Simulation summary

Zn2ScSr in P4/mmm by r2SCAN meta-GGA → DOS at E_F 0.73 per eV per atom